DFT results

r2SCAN+rVV10 predicts that a sheet of SnSb2S2Te2 (space group R3m) (1 layer thick) (remark: doubtful) has an ionization energy of 5.31 eV.

HSE06+D3(BJ) gives the (010) surface of In2GaP2As (space group Imm2) (8.3 Å film) an ionization energy of 5.43 eV.

PBEsol+D3(BJ) gives Na3AlGeSe(010) surface (space group Ima2) (d_slab = 6.9 Å) an ionization energy of 2.24 eV.

GGA-PBE predicts that antifluorite Li2O(110) surface (d_slab = 8.2 Å) has an ionization energy of 4.84 eV.

LDA gives Pb5S3Te2(11-20) surface (space group R-3m) (d_slab = 8.6 Å) an ionization energy of 4.92 eV.

HSE gives a sheet of Ga2SeS (remark: doubtful) an ionization energy of 6.50 eV.

LDA predicts that a sheet of Bi3SbTe6 (space group Pm) (number of layers: 2) has an ionization energy of 5.15 eV.

PBE+D3(BJ) predicts that MgSn2O5(001) surface (space group Cmcm) (d_slab = 15.3 Å) has an ionization energy of 6.30 eV.

vdW-DF gives Sn2SSe(100) surface (space group Pmn2_1) (d_slab = 6.2 Å) an ionization energy of 5.15 eV.

PBE+D3(BJ) gives wurtzite ZnTe(10-10) surface (d_slab = 7.4 Å) an ionization energy of 5.15 eV. In experiments on ZnTe (F-43m), the ionisation energy is 5.79 eV.

HSE predicts that Hg2Zn3S4Se(010) surface (space group Imm2) (d_slab = 7.9 Å) has an ionization energy of 5.85 eV.

GGA-PBE predicts that In3Ga2P3As2(100) surface (space group Imm2) (d_slab = 8.3 Å) has an ionization energy of 5.01 eV.